Relaxed structures from a DFT study of a Si vacancy near the interface of HfO2/SiO2 on Si(001)

They can include metastable forms and reference structures, such as a clean host or a free molecule. Learned potentials proposed many of the starting structures, and made any amorphous part.

A periodic cell (H4Hf33O130Si121, charge -1, net moment 1 μB), relaxed in r2SCAN:
288
Lattice="10.8885 0 0 0 10.8885 0 1.0762 -0.3654 37.9438" pbc="T T T"
O 2.866 2.727 0.103
O 8.331 8.107 0.157
Si 4.046 3.85 0.276
Si 9.472 9.266 0.252
Si 1.606 1.732 0.406
Si 2.016 7.047 0.367
Si 4.114 9.384 0.399
Si 7.213 6.97 0.484
Si 7.521 1.795 0.559
Si 9.19 3.574 0.588
Si 0.254 8.146 1.532
Si 2.841 0.049 1.598
Si 5.685 2.776 1.644
Si 8.495 0.017 1.704
Si 3.041 5.46 1.707
Si 5.646 8.197 1.726
Si 0.112 2.765 1.837
Si 8.32 5.382 1.781
Si 4.28 1.375 2.97
Si 9.795 6.79 2.986
Si 1.545 9.53 2.987
Si 7.044 9.572 3.038
Si 1.569 4.157 3.058
Si 4.356 6.806 3.115
Si 9.799 1.294 3.184
Si 6.94 4.102 3.15
Si 5.638 0.024 4.381
Si 2.93 2.738 4.368
Si 8.365 2.707 4.436
Si 0.227 5.49 4.435
Si 2.923 8.185 4.379
Si 8.415 8.162 4.358
Si 5.658 5.473 4.524
Si 0.277 10.837 4.485
Si 1.618 1.373 5.795
Si 6.993 1.363 5.774
Si 4.25 4.092 5.783
Si 9.751 4.095 5.777
Si 1.58 6.844 5.786
Si 7.069 6.84 5.801
Si 4.289 9.536 5.765
Si 9.758 9.488 5.779
Si 8.387 -0.019 7.088
Si 0.218 2.723 7.144
Si 5.635 2.747 7.109
Si 2.917 5.471 7.146
Si 5.671 8.191 7.143
Si 2.968 0.019 7.17
Si 8.404 5.455 7.162
Si 0.221 8.158 7.175
Si 4.372 1.361 8.515
Si 9.68 1.379 8.475
Si 1.576 4.108 8.512
Si 7.027 4.06 8.474
Si 4.304 6.805 8.511
Si 1.576 9.534 8.521
Si 7.022 9.579 8.492
Si 9.754 6.81 8.554
Si 11.029 -0.001 9.833
Si 3.001 2.754 9.833
Si 5.95 0.255 9.883
Si 8.103 2.489 9.857
Si 5.678 5.414 9.857
Si 11.063 5.396 9.91
Si 3.008 8.226 9.885
Si 8.356 8.204 9.875
Si 1.578 1.371 11.075
Si 9.564 3.955 11.113
Si 4.5 9.66 11.125
Si 1.597 6.818 11.193
Si 6.999 6.812 11.223
Si 4.474 3.952 11.281
Si 9.569 9.671 11.285
Si 3.019 0.079 12.384
Si 11.031 2.644 12.398
Si 8.349 5.415 12.546
Si 3.026 5.446 12.579
Si 5.696 8.218 12.61
Si 11.061 8.219 12.564
Si 5.939 2.474 12.7
Si 8.095 0.174 12.759
Si 1.526 4.026 13.669
Si 1.688 9.597 13.714
Si 9.775 1.326 13.927
Si 9.735 6.798 13.906
Si 4.326 1.281 13.951
Si 7.052 4.08 14.037
Si 4.271 6.904 14.005
Si 6.991 9.498 14.188
Si 2.634 2.511 15.037
Si 0.577 0.177 15.138
Si 10.983 5.2 15.063
Si 8.801 2.998 15.214
Si 3.259 8.723 15.21
Si 5.865 5.75 15.287
Si 5.054 10.345 15.287
Si 8.244 7.83 15.45
O 1.585 1.383 15.605
O 9.916 4.107 15.737
O 7.073 6.739 15.776
H 0.898 5.843 16.13
O 3.049 3.34 16.384
O 8.234 2.208 16.54
O 11.212 10.241 16.548
H 5.296 -0.133 16.703
O 5.117 5.398 16.702
O 2.464 8.595 16.684
O 8.911 8.091 16.95
Si 1.284 9.35 17.519
Si 2.601 3.383 17.931
O 6.496 3.561 17.909
Si 7.882 2.732 18.019
O 10.048 5.925 17.997
O 1.082 3.981 18.09
Si 5.32 4.652 18.105
Si 9.785 7.513 18.188
O 11.212 8.27 18.254
O 2.691 1.898 18.549
O 9.235 3.487 18.551
O 3.838 4.203 18.626
Si 10.518 4.508 18.643
O 1.982 10.254 18.677
O 7.462 1.516 18.979
O 5.938 5.586 19.287
Si 2.079 0.758 19.494
O 8.998 7.739 19.63
O 0.577 1.277 19.873
O 6.676 10.079 19.983
O 10.746 4.769 20.221
Si 7.545 0.553 20.252
O 9.138 0.255 20.445
Si 6.384 5.193 20.793
O 2.939 0.59 20.856
Si 10.406 1.037 21.04
O 7.83 4.544 21.08
Si 9.197 7.992 21.219
Hf 6.003 8.801 21.298
O 5.287 4.158 21.432
O 6.377 6.663 21.507
O 7.087 1.213 21.648
O 10.359 8.959 21.597
O 3.255 5.763 21.658
Hf 9.725 4.471 21.806
O 10.042 2.421 21.888
O 4.151 8.237 21.886
O 9.327 6.584 22.081
O 1.552 7.702 22.146
O 7.854 8.569 22.051
O 2.849 3.149 22.159
Si 3.89 4.369 22.182
O 11.066 0.288 22.323
Si 3.015 7.189 22.365
O 5.4 10.277 22.569
Hf 3.148 1.038 22.763
O 11.291 4.814 23.141
Hf 0.696 9.24 23.118
Hf 7.581 6.633 23.322
O 2.591 9.962 23.28
Hf 6.581 0.85 23.527
O 4.902 1.955 23.572
O 1.598 1.817 23.729
O 3.842 4.602 23.842
O 6.469 5.006 23.816
Hf 10.441 1.546 23.94
O 8.86 4.867 23.949
O 8.414 1.985 24.001
O 3.345 7.208 24.041
O 5.88 7.613 24.04
Hf 4.442 9.195 24.116
Hf 1.848 3.831 24.166
Hf 10.429 6.037 24.721
O 11.462 7.834 24.654
O 10.636 10.609 24.723
O 8.726 7.454 24.78
O 6.225 10.146 24.885
Hf 7.507 3.608 25.005
Hf 5.04 5.923 24.979
O 3.722 0.334 25.057
O 11.002 3.07 25.251
O 6.582 1.672 25.537
O 1.378 5.483 25.458
Hf 4.541 2.197 25.708
O 2.719 3.014 25.893
O 5.589 4.01 25.927
Hf 2.157 7.318 26.002
O 3.717 8.772 26.022
O 6.699 6.274 26.32
O 3.758 6.022 26.501
O 8.606 9.772 26.515
O 9.791 5.999 26.599
Hf 6.822 -0.241 26.748
O 1.459 0.776 26.841
Hf 8.299 7.587 26.774
Hf 10.525 10.424 26.78
O 7.997 3.759 26.899
O 1.283 9.122 26.861
Hf 3.024 10.474 26.898
O 9.927 1.454 27.031
Hf 0.941 2.715 27.15
O 4.694 0.895 27.346
O 6.494 8.823 27.55
Hf 6.511 4.916 27.886
O 9.974 7.946 28.012
O 1.947 6.906 28.062
O 7.268 1.136 28.183
O 10.392 3.916 28.192
O 2.241 3.793 28.311
Hf 8.879 2.498 28.372
O 4.905 3.675 28.454
Hf 3.381 5.473 28.488
O 8.025 6.173 28.541
Hf 9.957 5.857 28.743
O 5.225 6.394 28.839
O 2.775 9.722 28.861
O 10.622 10.335 28.864
Hf 0.835 8.513 28.97
Hf 5.598 1.882 29.199
O 0.926 1.869 29.337
O 7.301 3.472 29.397
Hf 5.763 8.334 29.381
O 5.412 10.493 29.656
O 3.727 1.511 29.885
O 11.072 6.937 30.102
Hf 2.356 2.974 30.194
O 9.281 1.883 30.264
O 2.904 5.114 30.372
O 7.379 8.206 30.358
Hf 3.607 10.368 30.517
Hf 10.9 0.491 30.577
O 9.54 4.668 30.728
O 4.404 8.476 30.88
O 0.919 9.363 30.877
O 5.85 2.506 31.229
Hf 7.929 3.248 31.39
O 1.943 0.859 31.593
O 1.054 3.688 31.645
Si 7.711 8.403 31.928
Si 10.576 4.505 31.95
O 3.503 3.382 32.06
O 7.07 4.931 32.063
Hf 11.166 7.87 32.138
O 2.395 7.213 32.247
O 9.173 7.84 32.182
O 9.88 0.094 32.265
O 7.465 9.951 32.3
Si 4.831 2.599 32.506
Hf 2.514 5.185 32.458
O 7.806 1.704 32.609
O 11.236 5.816 32.611
O 6.501 7.59 32.746
O 3.204 9.837 32.687
Si 8.408 0.246 32.914
O 4.257 1.112 32.862
O 4.724 5.945 32.932
Si 2.742 0.476 32.985
O 9.753 3.594 33.05
Hf 4.053 7.953 32.955
Si 6.374 5.937 33.086
O 5.441 3.312 33.837
O 11.188 8.724 33.919
O 1.92 0.778 34.303
O 2.439 5.203 34.413
O 8.259 0.067 34.534
O 7.184 5.834 34.495
Si 9.978 3.438 34.718
O 3.41 7.619 34.803
O 11.505 2.882 35.044
O 8.778 2.511 35.232
O 9.252 7.467 35.218
O 3.483 2.539 35.301
O 9.634 4.916 35.26
Si 1.953 1.956 35.435
Si 5.111 2.795 35.371
Si 2.438 6.455 35.439
Si 10.747 8.142 35.356
O 6.194 1.563 35.503
Si 8.481 6.061 35.467
Si 7.807 1.24 35.554
O 11.815 6.978 35.703
O 5.443 3.804 36.605
O 10.808 9.224 36.59
O 1.864 1.268 36.893
O 2.864 5.891 36.897
O 8.16 0.783 37.047
O 7.863 5.993 36.962
H 5.834 9.586 37.125
H 10.741 3.624 37.194
O 4.11 7.881 37.858

A periodic cell (H4Hf33O130Si121), relaxed in r2SCAN:
288
Lattice="10.8885 0 0 0 10.8885 0 1.0762 -0.3654 37.9438" pbc="T T T"
O 2.867 2.735 0.123
O 8.332 8.112 0.179
Si 9.473 9.271 0.244
Si 4.046 3.86 0.267
Si 1.605 1.738 0.402
Si 2.017 7.052 0.357
Si 4.118 9.391 0.397
Si 7.524 1.802 0.547
Si 7.213 6.973 0.48
Si 9.196 3.583 0.585
Si 0.256 8.152 1.521
Si 2.844 0.057 1.595
Si 5.688 2.786 1.63
Si 8.498 0.024 1.692
Si 3.044 5.468 1.699
Si 5.647 8.2 1.725
Si 0.116 2.77 1.837
Si 8.32 5.386 1.781
Si 4.29 1.386 2.957
Si 9.799 6.798 2.975
Si 1.545 9.534 2.977
Si 7.05 9.579 3.025
Si 6.937 4.103 3.142
Si 1.578 4.164 3.05
Si 4.357 6.807 3.108
Si 9.797 1.297 3.173
Si 8.421 8.172 4.347
Si 5.651 0.034 4.365
Si 2.945 2.745 4.358
Si 8.362 2.705 4.423
Si 0.231 5.496 4.419
Si 2.926 8.192 4.365
Si 5.656 5.47 4.517
Si 0.271 10.838 4.471
Si 9.749 4.095 5.748
Si 4.3 9.549 5.734
Si 1.62 1.374 5.763
Si 7.006 1.359 5.777
Si 4.261 4.089 5.792
Si 7.074 6.841 5.779
Si 1.579 6.852 5.766
Si 9.756 9.496 5.779
Si 2.961 0.015 7.13
Si 8.394 -0.013 7.116
Si 0.227 2.73 7.108
Si 5.652 2.732 7.119
Si 2.913 5.484 7.131
Si 8.415 5.458 7.133
Si 5.677 8.2 7.109
Si 0.221 8.162 7.161
Si 4.319 1.373 8.487
Si 9.758 1.353 8.474
Si 1.554 4.122 8.479
Si 7.023 4.096 8.459
Si 4.301 6.84 8.47
Si 9.757 6.806 8.531
Si 1.589 9.535 8.494
Si 7.054 9.527 8.494
Si 5.714 0.032 9.835
Si 8.351 2.7 9.819
Si 2.973 2.791 9.804
Si 5.652 5.452 9.814
Si 11.113 -0.007 9.86
Si 11.089 5.433 9.899
Si 2.974 8.205 9.871
Si 8.376 8.151 9.898
Si 1.652 1.39 11.115
Si 6.94 1.454 11.233
Si 4.424 4.026 11.189
Si 9.657 4.056 11.205
Si 1.62 6.8 11.201
Si 6.986 6.759 11.234
Si 4.392 9.577 11.211
Si 9.705 9.559 11.252
Si 11.08 2.648 12.424
Si 3.193 0.249 12.486
Si 8.174 5.264 12.618
Si 3.038 5.449 12.591
Si 5.696 8.171 12.618
Si 11.131 8.173 12.588
Si 8.277 0.018 12.7
Si 1.541 4.035 13.708
Si 1.763 9.667 13.701
Si 9.805 1.321 13.923
Si 9.678 6.736 13.871
Si 4.266 6.923 14.039
Si 4.633 1.588 14.099
Si 6.707 3.768 14.141
Si 7.001 9.461 14.152
Si 10.885 5.143 15.046
Si 0.631 0.207 15.129
Si 2.716 2.576 15.075
Si 8.664 2.889 15.214
Si 3.311 8.819 15.225
Si 5.791 5.682 15.324
Si 5.157 10.459 15.299
Si 8.223 7.765 15.424
O 1.713 1.366 15.54
O 9.745 4.073 15.625
O 7.099 6.602 15.67
H 0.751 5.77 16.153
O 3.021 3.41 16.435
O 11.239 10.294 16.537
O 8.226 2.109 16.587
O 2.503 8.678 16.68
H 5.507 10.705 16.729
O 5.065 5.469 16.772
O 8.861 8.044 16.924
Si 1.285 9.382 17.52
O 6.48 3.578 17.815
Si 7.849 2.729 18.033
Si 2.58 3.397 17.987
O 10.028 5.918 18
O 1.056 3.985 18.121
Si 5.307 4.652 18.137
Si 9.765 7.507 18.173
O 11.194 8.268 18.169
O 2.666 1.892 18.548
O 9.208 3.492 18.532
O 3.835 4.191 18.68
Si 10.489 4.51 18.676
O 1.946 10.258 18.711
O 7.38 1.576 19.039
O 5.964 5.551 19.311
Si 2.063 0.767 19.527
O 8.997 7.76 19.613
O 0.569 1.3 19.901
O 6.654 10.097 19.995
O 10.715 4.775 20.243
Si 7.521 0.568 20.278
O 9.123 0.287 20.41
Si 6.382 5.192 20.832
O 2.934 0.6 20.875
Si 10.381 1.051 21.054
O 7.822 4.535 21.116
Si 9.192 8.004 21.211
Hf 5.989 8.82 21.324
O 5.277 4.161 21.459
O 6.372 6.674 21.515
O 10.365 8.964 21.571
O 7.097 1.206 21.69
O 3.249 5.77 21.669
Hf 9.711 4.478 21.848
O 10.023 2.431 21.905
O 4.137 8.246 21.882
O 7.854 8.587 22.046
O 9.313 6.597 22.073
O 2.841 3.155 22.179
Si 3.879 4.378 22.204
O 1.54 7.705 22.155
O 11.02 0.288 22.338
Si 3.006 7.198 22.373
O 5.377 10.296 22.59
Hf 3.146 1.046 22.791
Hf 0.68 9.243 23.121
O 11.288 4.83 23.158
Hf 7.579 6.656 23.333
O 2.57 9.969 23.289
Hf 6.571 0.857 23.564
O 4.897 1.973 23.597
O 1.581 1.819 23.735
O 6.466 5.028 23.823
O 3.829 4.616 23.86
Hf 10.426 1.548 23.961
O 8.403 2 24.024
O 8.855 4.883 23.958
O 3.339 7.222 24.049
O 5.873 7.634 24.039
Hf 4.425 9.207 24.133
Hf 1.837 3.835 24.181
Hf 10.425 6.046 24.743
O 11.456 7.84 24.662
O 10.624 10.609 24.736
O 8.724 7.468 24.792
O 6.211 10.153 24.907
Hf 7.497 3.623 25.017
Hf 5.035 5.94 24.986
O 3.71 0.345 25.06
O 10.993 3.081 25.263
O 1.373 5.49 25.478
O 6.574 1.681 25.563
Hf 4.535 2.212 25.73
O 2.709 3.018 25.905
O 5.581 4.024 25.93
Hf 2.15 7.327 26.013
O 3.709 8.782 26.036
O 6.693 6.282 26.326
O 3.754 6.035 26.51
O 8.592 9.781 26.53
O 9.78 6.004 26.614
Hf 6.807 -0.238 26.772
O 1.446 0.783 26.85
Hf 8.289 7.598 26.788
Hf 10.513 10.429 26.791
O 7.989 3.768 26.91
O 1.272 9.128 26.87
Hf 3.011 10.483 26.907
O 9.916 1.462 27.038
Hf 0.93 2.722 27.161
O 4.683 0.895 27.357
O 6.488 8.818 27.562
Hf 6.501 4.924 27.894
O 9.964 7.954 28.023
O 1.938 6.913 28.073
O 7.26 1.14 28.201
O 10.382 3.922 28.205
O 2.233 3.798 28.321
Hf 8.868 2.505 28.381
O 4.897 3.671 28.45
Hf 3.369 5.479 28.493
O 8.013 6.182 28.552
Hf 9.945 5.863 28.754
O 5.215 6.392 28.851
O 2.762 9.729 28.868
O 10.612 10.342 28.875
Hf 0.826 8.52 28.978
Hf 5.59 1.888 29.206
O 0.918 1.874 29.347
O 7.29 3.479 29.406
Hf 5.758 8.331 29.392
O 5.402 10.488 29.659
O 3.721 1.513 29.899
O 11.061 6.944 30.113
Hf 2.349 2.976 30.201
O 9.272 1.891 30.275
O 2.9 5.118 30.381
O 7.373 8.207 30.371
Hf 3.598 10.369 30.52
Hf 10.892 0.497 30.585
O 9.529 4.674 30.74
O 4.394 8.476 30.889
O 0.914 9.369 30.885
O 5.843 2.509 31.237
Hf 7.92 3.252 31.395
O 1.936 0.865 31.604
O 1.047 3.695 31.652
Si 7.703 8.409 31.939
Si 10.569 4.511 31.957
O 3.494 3.386 32.071
O 7.064 4.936 32.073
Hf 11.157 7.873 32.136
O 9.165 7.849 32.202
O 9.872 0.098 32.274
O 2.387 7.218 32.256
O 7.453 9.958 32.308
Si 4.823 2.603 32.511
Hf 2.506 5.19 32.458
O 7.799 1.713 32.626
O 11.228 5.821 32.622
O 3.201 9.842 32.697
O 6.493 7.596 32.758
Si 8.399 0.252 32.917
O 4.252 1.12 32.881
O 4.716 5.949 32.943
Si 2.737 0.48 32.991
Hf 4.048 7.958 32.956
O 9.75 3.598 33.06
Si 6.366 5.943 33.092
O 5.437 3.319 33.841
O 11.191 8.725 33.925
O 1.916 0.782 34.312
O 2.428 5.203 34.419
O 8.253 0.069 34.541
O 7.178 5.838 34.504
Si 9.974 3.443 34.721
O 3.405 7.624 34.813
O 11.499 2.887 35.061
O 8.778 2.516 35.25
O 9.249 7.471 35.234
O 3.479 2.545 35.32
O 9.631 4.918 35.274
Si 1.948 1.962 35.436
Si 5.107 2.801 35.368
Si 2.433 6.458 35.437
Si 10.747 8.142 35.355
O 6.19 1.572 35.517
Si 8.478 6.063 35.466
Si 7.803 1.246 35.552
O 11.813 6.984 35.727
O 5.439 3.813 36.605
O 10.802 9.23 36.591
O 1.861 1.274 36.901
O 2.866 5.891 36.898
O 8.155 0.783 37.05
O 7.861 5.996 36.967
H 5.843 9.596 37.129
H 10.758 3.647 37.202
O 4.112 7.89 37.864

A periodic cell (H4Hf33O130Si121), relaxed in r2SCAN:
288
Lattice="10.8885 0 0 0 10.8885 0 1.0762 -0.3654 37.9438" pbc="T T T"
O 2.857 2.735 0.142
O 8.32 8.119 0.195
Si 4.039 3.857 0.287
Si 9.468 9.271 0.262
Si 1.594 1.739 0.418
Si 2.007 7.05 0.378
Si 4.103 9.393 0.431
Si 7.204 6.976 0.494
Si 7.515 1.801 0.574
Si 9.183 3.586 0.614
Si 2.825 0.059 1.625
Si 0.244 8.151 1.551
Si 8.496 0.025 1.721
Si 5.672 2.781 1.662
Si 3.034 5.465 1.725
Si 5.638 8.198 1.749
Si 8.307 5.394 1.804
Si 0.106 2.769 1.86
Si 4.257 1.389 2.997
Si 9.78 6.807 3.011
Si 1.531 9.537 3.012
Si 1.563 4.163 3.081
Si 4.349 6.803 3.138
Si 7.034 9.586 3.05
Si 9.8 1.297 3.209
Si 6.931 4.104 3.165
Si 5.629 0.042 4.392
Si 2.908 2.742 4.414
Si 8.353 2.704 4.448
Si 0.21 5.492 4.448
Si 2.92 8.197 4.394
Si 8.401 8.19 4.383
Si 0.275 -0.044 4.527
Si 5.648 5.46 4.548
Si 6.98 1.371 5.799
Si 4.256 4.072 5.825
Si 9.733 4.086 5.787
Si 7.056 6.848 5.809
Si 1.567 6.853 5.78
Si 9.728 9.525 5.821
Si 4.284 9.564 5.775
Si 1.597 1.381 5.87
Si 2.9 5.469 7.13
Si 5.652 8.204 7.138
Si 3.005 0.038 7.23
Si 8.345 0.018 7.159
Si 5.652 2.731 7.178
Si 11.028 2.717 7.216
Si 8.4 5.459 7.156
Si 0.21 8.175 7.16
Si 1.571 4.095 8.491
Si 6.997 4.124 8.512
Si 4.261 6.845 8.471
Si 9.77 6.792 8.52
Si 7.03 9.538 8.533
Si 1.547 9.565 8.502
Si 4.441 1.354 8.647
Si 9.555 1.411 8.631
Si 11.013 0.006 9.833
Si 2.984 2.772 9.831
Si 5.628 5.502 9.821
Si 8.385 8.141 9.85
Si 2.92 8.197 9.845
Si 11.114 5.43 9.875
Si 5.857 -0.022 10.068
Si 8.108 2.776 10.086
Si 1.562 1.382 11.052
Si 4.362 4.112 11.22
Si 9.667 4.11 11.178
Si 1.591 6.81 11.193
Si 6.993 6.816 11.213
Si 4.362 9.504 11.182
Si 9.683 9.52 11.235
Si 2.993 0.091 12.354
Si 11.035 2.65 12.389
Si 5.923 2.729 12.388
Si 8.186 -0.114 12.579
Si 2.984 5.496 12.593
Si 8.373 5.497 12.575
Si 5.66 8.146 12.625
Si 11.112 8.169 12.572
Si 1.525 4.029 13.656
Si 1.697 9.593 13.685
Si 4.421 1.343 13.753
Si 9.703 1.285 13.802
Si 9.763 6.819 13.944
Si 7.043 4.103 13.954
Si 4.246 6.899 14.046
Si 6.989 9.441 14.131
Si 2.687 2.513 14.956
Si 0.562 0.167 15.068
Si 8.736 2.936 15.139
Si 10.958 5.152 15.055
Si 3.291 8.79 15.194
Si 5.1 10.433 15.169
Si 5.851 5.726 15.275
O 1.623 1.359 15.435
Si 8.242 7.812 15.457
O 9.868 4.037 15.636
O 7.079 6.703 15.733
H 0.862 5.76 16.145
O 3.073 3.273 16.343
O 8.194 2.164 16.476
O 11.215 10.286 16.506
H 5.363 0.011 16.561
O 5.129 5.362 16.689
O 2.495 8.681 16.656
O 8.877 8.078 16.956
Si 1.276 9.382 17.492
Si 2.6 3.349 17.893
O 6.493 3.516 17.867
Si 7.882 2.691 17.975
O 1.082 3.962 18.028
O 10.05 5.904 17.969
Si 5.327 4.611 18.096
Si 9.789 7.493 18.175
O 11.215 8.256 18.16
O 2.67 1.868 18.513
O 9.242 3.457 18.462
O 3.835 4.169 18.585
Si 10.519 4.478 18.613
O 1.935 10.255 18.683
O 7.484 1.479 18.944
O 5.949 5.538 19.272
Si 2.063 0.76 19.503
O 9.032 7.731 19.619
O 0.569 1.296 19.879
O 6.681 10.066 19.976
Si 7.547 0.541 20.245
O 10.74 4.718 20.188
O 9.141 0.25 20.448
O 2.936 0.592 20.848
Si 6.396 5.174 20.79
Si 10.403 1.036 21.051
O 7.845 4.525 21.064
Si 9.214 7.987 21.214
Hf 6.009 8.793 21.304
O 5.294 4.147 21.431
O 6.392 6.651 21.486
O 7.079 1.217 21.629
O 10.377 8.954 21.585
O 3.266 5.756 21.656
Hf 9.737 4.466 21.807
O 10.04 2.418 21.897
O 4.156 8.229 21.868
O 7.869 8.56 22.04
O 9.339 6.575 22.065
O 1.559 7.694 22.146
O 2.856 3.144 22.157
Si 3.899 4.363 22.186
O 11.069 0.284 22.327
Si 3.025 7.183 22.363
O 5.409 10.271 22.566
Hf 3.15 1.037 22.766
O 11.302 4.813 23.134
Hf 0.706 9.234 23.119
Hf 7.592 6.629 23.316
O 2.599 9.958 23.273
Hf 6.586 0.851 23.52
O 4.904 1.951 23.568
O 1.603 1.815 23.73
O 3.85 4.597 23.844
O 6.478 5.006 23.814
O 8.869 4.86 23.937
Hf 10.446 1.542 23.952
O 8.418 1.976 23.998
O 3.357 7.207 24.038
O 5.89 7.613 24.022
Hf 4.449 9.196 24.119
Hf 1.854 3.829 24.169
Hf 10.436 6.031 24.723
O 11.469 7.829 24.654
O 10.648 10.604 24.727
O 8.734 7.446 24.775
O 6.228 10.149 24.883
Hf 7.512 3.605 25.006
Hf 5.049 5.924 24.979
O 3.722 0.334 25.054
O 11.007 3.072 25.253
O 6.585 1.674 25.531
O 1.386 5.481 25.458
Hf 4.546 2.197 25.709
O 2.723 3.013 25.896
O 5.595 4.011 25.925
Hf 2.163 7.316 26.005
O 3.723 8.771 26.021
O 6.703 6.277 26.319
O 3.766 6.022 26.502
O 8.613 9.769 26.511
O 9.796 5.996 26.599
Hf 6.831 -0.242 26.747
O 1.464 0.776 26.848
Hf 8.307 7.585 26.773
Hf 10.531 10.422 26.785
O 8.001 3.758 26.9
O 1.289 9.121 26.863
Hf 3.029 10.473 26.899
O 9.931 1.453 27.031
Hf 0.946 2.716 27.155
O 4.696 0.897 27.346
O 6.502 8.825 27.554
Hf 6.515 4.918 27.887
O 9.982 7.945 28.012
O 1.949 6.902 28.064
O 7.269 1.137 28.182
O 10.394 3.916 28.198
O 2.246 3.792 28.318
Hf 8.881 2.496 28.374
O 4.91 3.677 28.456
Hf 3.387 5.472 28.491
O 8.031 6.174 28.541
Hf 9.963 5.858 28.745
O 5.23 6.396 28.843
O 2.781 9.719 28.863
O 10.627 10.334 28.869
Hf 0.841 8.513 28.973
Hf 5.601 1.881 29.201
O 0.928 1.87 29.347
O 7.305 3.472 29.4
Hf 5.77 8.336 29.386
O 5.412 10.494 29.66
O 3.73 1.512 29.894
O 11.073 6.941 30.11
Hf 2.359 2.975 30.201
O 9.28 1.88 30.268
O 2.907 5.118 30.378
O 7.383 8.212 30.368
Hf 3.607 10.368 30.52
Hf 10.902 0.492 30.582
O 9.544 4.666 30.74
O 4.411 8.479 30.89
O 0.929 9.365 30.881
O 5.856 2.504 31.238
Hf 7.932 3.248 31.392
O 1.946 0.863 31.604
O 1.061 3.692 31.657
Si 7.716 8.409 31.938
Si 10.582 4.508 31.961
O 3.51 3.387 32.069
O 7.076 4.929 32.078
Hf 11.17 7.874 32.139
O 9.178 7.847 32.196
O 9.887 0.096 32.276
O 2.4 7.217 32.258
O 7.468 9.956 32.317
Si 4.836 2.601 32.514
Hf 2.521 5.189 32.462
O 7.816 1.712 32.627
O 11.241 5.821 32.62
O 3.209 9.841 32.699
O 6.508 7.592 32.756
Si 8.415 0.251 32.925
O 4.26 1.119 32.883
O 4.729 5.948 32.945
Si 2.746 0.48 32.994
Hf 4.06 7.958 32.959
O 9.765 3.6 33.069
Si 6.379 5.94 33.094
O 5.443 3.314 33.85
O 11.194 8.723 33.931
O 1.925 0.783 34.316
O 2.441 5.206 34.424
O 8.268 0.074 34.55
O 7.187 5.838 34.509
Si 9.984 3.445 34.73
O 3.418 7.623 34.817
O 11.509 2.889 35.073
O 9.256 7.471 35.244
O 3.488 2.539 35.332
O 8.788 2.518 35.258
O 9.639 4.919 35.286
Si 1.955 1.959 35.445
Si 5.115 2.797 35.38
Si 2.444 6.46 35.444
Si 10.754 8.142 35.364
O 6.202 1.571 35.527
Si 8.484 6.064 35.476
Si 7.816 1.247 35.565
O 11.823 6.985 35.73
O 5.439 3.804 36.624
O 10.806 9.224 36.608
O 1.86 1.272 36.911
O 2.869 5.897 36.912
O 7.862 5.999 36.977
O 8.163 0.79 37.066
H 10.744 3.637 37.226
H 5.829 9.602 37.165
O 4.097 7.894 37.893
